short-circuited TiN(111)/Hf$_{0.5}$Zr$_{0.5}$O$_{2}$(001)/TiN(111) capacitor with a polar Pca2_1 film and Ti-terminated electrodes, 8 cation planes thick, ordered alloy, rock-salt TiN strained to fit the film, abrupt single-domain model, polarization counted from cubic fluorite, with 1 O added for each outermost cation at its top interface, polarized toward the top interface
functional: PBEsol with a finer k-mesh on r2SCAN+rVV10 geometries
remark: not checked against measurements; the reference film became distorted at an interface; includes any change in the interface's reconstruction
energy relative to the stoichiometric interface (O$_{2}$ reference at 0 K, uncorrected): -4.94 eV per O added

short-circuited Mo(110)/Pca2_1-Hf$_{0.5}$Zr$_{0.5}$O$_{2}$(001)/Mo(110) heterostructure, single-domain ordered alloy film of 8 cation planes, atomically sharp contacts to bcc molybdenum strained to match it, P with respect to cubic fluorite, 1/6 additional oxygen per outermost cation at the upper contact, polarized toward that contact
functional: LDA on r2SCAN+rVV10 geometries
remark: not checked against measurements; includes any change in the interface's reconstruction
energy relative to the stoichiometric interface (O$_{2}$ reference at 0 K, uncorrected): -4.72 eV per O added